We ran DFT (r2SCAN) on tetragonal strontium pentafluoroaluminate (I4/m, no. 87) and found that its mean Bader charge (Sr) is 1.76 e, its mean Bader charge (Al) is 2.64 e and its mean Bader charge (F) is -0.88 e.